First-principles data

[vdW-DF-cx] VZrSi2 in Immm, #71 (remark: doubtful: it includes the strain energy of another functional's geometry): E_f = -0.4 eV/atom